DFT results

| compound | symmetry | system | functional | orientationally averaged κph at T = 300 K from the BTE with a machine-learned force field and an artificial mass for one element [W/m-K] | lattice thermal conductivity along the most conductive direction at 300 K from the Boltzmann transport equation (machine-learned potential, atomic mass of one element changed) [W/m-K] | lattice thermal conductivity along the least conductive direction at 300 K (BTE, machine-learned potential, atomic mass of one element changed) [W/m-K] | MLIP-BTE phonon thermal conductivity anisotropy factor (highest/lowest direction) at 300 K with one element's atomic mass modified | MLIP-BTE mean phonon thermal conductivity κph at 300 K with no isotopic disorder and the atomic mass of one element replaced [W/m-K] | mean frequency-normalised phonon broadening at 300 K from Boltzmann transport using an ML force field with one element's atomic mass artificially changed [%] |
|---|---|---|---|---|---|---|---|---|---|
| sodium gallium tin oxide (NaGaSnO4) | Pmmn, No. 59 | temperature: 300, mass of: Na, mass: 39.1 | Boltzmann equation in PET-MAD, on a structure that the potential relaxed and DFT didn't, with Na's mass set to 39.1 | 4.11 | 5.98 | 1.40 | 4.29 | 4.14 | 2.9 |
| lanthanum erbium indium oxide (LaEr2In3O9) | P63cm, No. 185 | temperature: 300, mass of: La, mass: 209.0 | Boltzmann equation in PET-OMat, on a structure that the potential relaxed and DFT didn't, with La's mass set to 209 | 6.60 | 7.45 | 6.18 | 1.21 | 6.67 | 2.5 |